First-principles data

* Co2CuMo in I4/mmm, no. 139: MACE-MPA-0 (machine-learned potential) formation energy 0.08 eV/atom
* O12PbSnSr8 in R-3, no. 148, +1% strain applied along the [11-20] axis: PET-MAD-S 1.6+D3(BJ) (machine-learned potential) cell volume per atom 15.6 Å³/atom
* ordered ZrSiTe0.5Se0.25S0.25 in Ama2, no. 40: MACE-MPA-0 (machine-learned potential) (remark: doubtful: it relaxed to a cell whose proportions differ from the given one's by over 8%) transverse sound velocity vt of the polycrystalline aggregate 2.900 km/s, Debye temperature ΘD from the average sound velocity 347.4 K
* Al2N4ScY in I-4m2, no. 119: HSE formation energy -1.44 eV/atom
* AgCLa in P4/nmm, no. 129: HSE density of states N(E) averaged over approximately EF ± 0.2 eV 0.333 states/eV per atom
* Br2ISc in P63/mmc, no. 194: M11-L density of states N(E) averaged over approximately EF ± 0.2 eV 1.002 states/eV per atom
* In2Tl2Al3Bi7 in R3m: SevenNet-0 (machine-learned potential) formation energy 0.10 eV/atom
* ordered AgIn0.5Ga0.5O2 in P-31m, no. 162: r²SCAN ρ 7.224 g cm⁻³, average distance from each atom to its closest neighbor 2.051 Å, a-axis length 5.433 Å, c-axis lattice parameter 12.52 Å
* Ba2BiLaO6 in R-3, no. 148: MACE-MPA-0+D3(BJ) (machine-learned potential) (remark: doubtful: the cell is unstable against strain in DFT) bulk modulus K 108 GPa
* Ga3In3PSb5 in Pm, no. 6: PET-MAD-S 1.6 (machine-learned potential) (remark: without LO-TO splitting) highest Γ-point phonon frequency 300 cm-1
* InNi3Sc4 in R-3m, no. 166: GGA-PBEsol lowest optical phonon frequency at Γ (imaginary shown as negative) 18.71 cm-1
* AgAl4Ni in P4/mmm, no. 123: SevenNet-l3i5 (machine-learned potential) (remark: without LO-TO splitting) highest Γ-point phonon frequency 330 cm-1
* AgAu3CuSn3 in P3m1, no. 156, ε_biax = +3% in the (10-10) plane, all other strains zero: r²SCAN average distance from each atom to its closest neighbor 2.780 Å, d_min(Ag–first shell) 2.851 Å, longest Ag bond length in the first coordination shell 2.868 Å
* F8GeSr2 in C2/m, no. 12: PET-MAD-S 1.6 (machine-learned potential) lowest optical phonon frequency at Γ (imaginary shown as negative) 74.83 cm-1
* Ge3PbSiSn in Cc, no. 9: rSCAN (remark: doubtful: it includes the strain energy of another functional's geometry) E − E(Cm order, 71% unlike pairs) 0.278 meV/atom
* Nb2P3Ta in Immm, no. 71, at 3 GPa: PET-OMat-S (machine-learned potential) cell volume per atom 16.3 Å³/atom
* BaSrHf2O6 in P4/mmm: GGA-PBEsol cell volume per atom 14.0 Å³/atom
* Pt2Si2Sn in P63/mmc, no. 194: MACE-MPA-0 (machine-learned potential) formation energy -0.58 eV/atom
* ordered Cs0.5Rb0.5CaAs in P4mm, no. 99: GGA-PBEsol formation energy -0.86 eV/atom
* BCGa2Nb4 in P312, no. 149: DFT-LDA (remark: doubtful: it includes the strain energy of another functional's geometry) formation energy -0.57 eV/atom
* BaCd5Ir2 in Immm, no. 71: MACE-MPA-0 (machine-learned potential) G_Hill 22.46 GPa, isotropic Young's modulus in the Voigt–Reuss–Hill (VRH) scheme 57.93 GPa, isotropic Poisson ratio (VRH) 0.290, longitudinal sound speed in the polycrystalline material 2.883 km/s, transverse sound velocity vt of the polycrystalline aggregate 1.569 km/s, Debye temperature ΘD from the average sound velocity 179.0 K
* CaO6PbSn2 in P4/mmm, no. 123: GW (G0W0 from HSE06) calculated bandgap 3.88 eV
* CoH4K2O10S2 in P-1, no. 2: PBEsol+DMFT maximum long-time d-shell magnetic moment in the paramagnetic phase 2.873 μB, max. instantaneous d moment 2.895 μB
* Ca6Ga2O in Fm-3m, no. 225: r2SCAN+D3(BJ)-ATM cell volume per atom 25.2 Å³/atom